| crystal | system | theory | remark | bond dissociation energy at 0 K [eV] |
|---|---|---|---|---|
| gas-phase dissociation (SiMe2OMe)2O → (CH3)2SiOSi(CH3)2OCH3 + OCH3 | parent molecule: 1,3-dimethoxytetramethyldisiloxane | ωB97M-V//ωB97X-D3(BJ) | not checked against measurements | 5.26 |
| Pd + OH dissociation channel of the isolated Pd(OH) molecule | - | r2SCAN-D4//ωB97X-D3(BJ) | not checked against measurements | 2.61 |
| Ga + CF₃ dissociation channel of the isolated Ga(CF₃) molecule | - | B2GP-PLYP-D3(BJ)//ωB97X-D3(BJ) | not checked against measurements | 2.76 |
| gas-phase dissociation Hdmae → (CH3)2NCH2CH2 + OH | parent molecule: 2-dimethylaminoethanol | r2SCAN-D4//ωB97X-D3(BJ) | not checked against measurements | 3.78 |